crystal & system & functional & remark & result \\
\hline
gas-phase reaction BiH2(NHMe) → BiH3 + HN=CH2 & - & ωB97M(2)//PBE0-D3(BJ) & not checked against measurements & ΔrH(298 K) 79.2 kJ/mol \\
TaF₅ + Si₂Cl₆ → Ta(SiCl₃)F₄ + SiCl₃F (silylation, gas phase) & - & PBE0-D3(BJ)//ωB97X-D3(BJ) & not checked against measurements & reaction enthalpy ΔHr (298 K) 40.7 kJ/mol \\
gas-phase reaction In(nPr)Cl2 → InHCl2 + propene & - & ωB97M-V//PBE0-D3(BJ) & not checked against measurements & ΔrH(298 K) 105.2 kJ/mol; reaction Gibbs free energy at 298 K and 1 bar 58 kJ/mol; reaction Gibbs free energy at 500 K and 1 bar 23 kJ/mol; reaction Gibbs free energy at 700 K and 1 bar -13 kJ/mol \\
gas-phase reaction Ti(vinyl)(NMe2)3 → TiH(NMe2)3 + C2H2 & - & r2SCAN-D4//PBE0-D3(BJ) & not checked against measurements & ΔrH(298 K) 194.2 kJ/mol \\
gas-phase reaction between WO₂Cl₂ and SiH₂Cl₂ yielding the addition product WO(SiH₂ClO)Cl₃ & - & ωB97M-V//ωB97X-D3(BJ) & not checked against measurements & reaction enthalpy ΔHr (298 K) -60.6 kJ/mol; ΔrG(100 °C, 1 bar) 3.4 kJ/mol; ΔrG(200 °C, 1 bar) 21.5 kJ/mol; ΔrG(300 °C, 1 bar) 39.5 kJ/mol; ΔrG(400 °C, 1 bar) 57.5 kJ/mol \\
gas-phase reaction MoCl5 + cyclo[NHSiH2NHSiH2] → Mo(NHSiH2NHSiH2Cl)Cl4 & second reactant: a molecular model of a silazane ring of two Si; surface modeled: silicon nitride & PBE0-D3(BJ)//ωB97X-D3(BJ) & not checked against measurements; a structure keeps a stray imaginary mode & reaction enthalpy ΔHr (298 K) -165.0 kJ/mol \\
gas-phase reaction Sr(C5Me5)2 + H2O → Sr(C5Me5)(OH) + C5Me5H & - & ωB97M-V//PBE0-D3(BJ) & not checked against measurements & ΔrH(298 K) 40.1 kJ/mol; reaction Gibbs free energy at 298 K and 1 bar 32 kJ/mol; reaction Gibbs free energy at 500 K and 1 bar 24 kJ/mol; reaction Gibbs free energy at 700 K and 1 bar 15 kJ/mol \\
ZrF₄ + HCl → ZrClF₃ + HF (gas-phase protonolysis) & - & ωB97M-V//ωB97X-D3(BJ) & this method missed its lab check on transition metals' reaction enthalpies & reaction enthalpy ΔHr (298 K) 25.5 kJ/mol; ΔrG(100 °C, 1 bar) 22.0 kJ/mol; ΔrG(200 °C, 1 bar) 21.1 kJ/mol; ΔrG(300 °C, 1 bar) 20.3 kJ/mol; ΔrG(400 °C, 1 bar) 19.4 kJ/mol \\